| Crystal | Space group | Theory | Remark | B/G | Compressional wave velocity [km s⁻¹] | Shear wave velocity [km s⁻¹] | Average elastic wave velocity v$_m$ [km s⁻¹] | Debye temperature [K] | Theoretical minimum κ$_L$ [W/mK] |
|---|---|---|---|---|---|---|---|---|---|
| LiSr$_3$Be$_3$(BO$_3$)$_3$F$_4$ | #160 | r2SCAN meta-GGA | - | 2.17 | 5.82 | 3.11 | 3.48 | 460 | 1.3 |
| Sr$_3$Ir$_4$Zn$_2$ | #12 | r2SCAN meta-GGA | metallic, and in good metals electrons carry most of the heat | 2.67 | 3.77 | 1.88 | 2.11 | 223 | 0.53 |
| Ba2FeTaO6 | Fm-3m | r2SCAN+U | - | 1.77 | 6.24 | 3.54 | 3.94 | 494 | 1.3 |
| CrP | #62 | r2SCAN meta-GGA | metallic, and in good metals electrons carry most of the heat | 0.93 | 6.51 | 4.33 | 4.73 | 585 | 1.5 |
| Mn$_3$O$_5$F | #12 | r2SCAN+U | - | 2.16 | 8.17 | 4.38 | 4.89 | 680 | 2.1 |
| GaCrTi3Se8 | R3m | r2SCAN meta-GGA | - | 1.72 | 4.39 | 2.51 | 2.79 | 296 | 0.67 |
| Sr$_2$AuAl | #11 | r2SCAN meta-GGA | metallic, and in good metals electrons carry most of the heat | 2.70 | 3.16 | 1.57 | 1.77 | 166 | 0.35 |
| Mn$_3$GeC | #140 | r2SCAN meta-GGA | metallic, and in good metals electrons carry most of the heat | 1.55 | 6.11 | 3.60 | 3.99 | 524 | 1.4 |
| Pd$_2$Cu$_2$Zn$_3$ | #12 | r2SCAN meta-GGA | metallic, and in good metals electrons carry most of the heat | 4.07 | 4.54 | 1.95 | 2.21 | 278 | 0.84 |
| C6H10CoO6 | C2/c | r2SCAN+U+rVV10 | - | 2.35 | 5.39 | 2.81 | 3.14 | 456 | 1.5 |
| Cr$_4$GeS$_8$ | #216 | r2SCAN meta-GGA | - | 1.59 | 5.60 | 3.28 | 3.63 | 409 | 0.97 |
| Ba$_3$Pt$_2$Au$_4$ | #12 | r2SCAN meta-GGA | metallic, and in good metals electrons carry most of the heat | 3.16 | 2.83 | 1.33 | 1.50 | 148 | 0.34 |